We ran r²SCAN on Sc$_4$Ir$_2$CoNi (C2/m) and found that its lattice parameter a is 7.776 Å, its unit-cell edge length b is 4.492 Å, its unit cell dimension c is 7.772 Å, its volumetric mass density is 8.845 g/cm³, its ⟨d$_{NN}$⟩ is 2.737 Å and its average distance from Sc to its 8 nearest neighbors is 2.750 Å. We ran GGA-PBEsol on $\mathrm{Pd_{Ni}}$ in L10 NiPt (1 in every 16 substituted) and found that its lattice parameter a is 2.684 Å, its unit cell dimension c is 3.603 Å, its doped-site bond distance d$_{avg}$, averaged over the 12 nearest neighbours is 2.675 Å and its lattice volume change on a per-atom basis is 1.067 %. We ran r²SCAN on In$_2$Ga$_3$As$_3$Sb$_2$ (I-4m2) and found that its lattice parameter a is 4.269 Å and its unit cell dimension c is 30.14 Å. When $\mathrm{Br_{O}}$ (next to 2 Cu) in Ba$_2$CuO$_3$ (Immm) (1 in every 15 substituted) is calculated with r²SCAN, the lattice parameter a is 3.966 Å, the unit-cell edge length b is 4.433 Å, the unit cell dimension c is 12.86 Å, the doped-site bond distance d$_{avg}$, averaged over the 2 nearest neighbours is 2.663 Å and the lattice volume change on a per-atom basis is 9.881 %. When $\mathrm{Ca_{Sr}}$ (next to 12 Rh and 6 Zn) in Sr$_2$Rh$_5$Zn$_5$ (Pmmm) (1 in every 4 substituted) is calculated with GGA-PBEsol, the lattice parameter a is 4.021 Å, the unit-cell edge length b is 5.509 Å, the unit cell dimension c is 9.159 Å, the doped-site bond distance d$_{avg}$, averaged over the 18 nearest neighbours is 3.262 Å and the lattice volume change on a per-atom basis is -0.735 %. When CdZn$_3$Se$_2$Te$_2$ (P3m1) is calculated with r²SCAN, the lattice parameter a is 4.225 Å and the unit cell dimension c is 14.05 Å. We ran r²SCAN+D3(BJ) on $\mathrm{As_{S}}$ (site 3 of 5) in NbW$_3$S$_5$Te$_3$ (P3m1) (1 in every 15 substituted) and found that its lattice parameter a is 3.346 Å, its unit cell dimension c is 25.76 Å, its doped-site bond distance d$_{avg}$, averaged over the 3 nearest neighbours is 2.555 Å and its lattice volume change on a per-atom basis is 0.078 %. When $\mathrm{Mo_{V}}$ in A15 V$_3$Sn (Mo doping level: 8.33%) is calculated with r²SCAN, the lattice parameter a is 4.948 Å, the doped-site bond distance d$_{avg}$, averaged over the 14 nearest neighbours is 2.877 Å and the lattice volume change on a per-atom basis is 0.762 %.